r2SCAN+rVV10 predicts that the (111) face of LaCa₂SrTe₄ (No. 10) (top layer LaCa2SrTe4, then LaCa2SrTe4) has a displacement of surface tellurium atoms away from the middle of the slab of 0.11 Å, a displacement of surface calcium atoms away from the middle of the slab of -0.15 Å, a displacement of surface strontium atoms away from the middle of the slab of -0.05 Å and a displacement of surface lanthanum atoms away from the middle of the slab of -0.22 Å. DFT-r2SCAN gives the (100) face of Sn₄Mn₄La₃ (No. 71) (top layer Sn4Mn4La3, then Sn4Mn4La3) a displacement of surface manganese atoms away from the middle of the slab of -0.10 Å and a displacement of surface tin atoms away from the middle of the slab of 0.07 Å. r2SCAN+rVV10 predicts that the (0001) face of Hf₂AsSe₂ (No. 166) (top layer Se, then Hf) has a displacement of surface selenium atoms away from the middle of the slab of 0.01 Å. DFT-r2SCAN gives the (110) face of Li₄SeO₅ (No. 15) (top layer Li, then O) a displacement of surface lithium atoms away from the middle of the slab of -0.21 Å.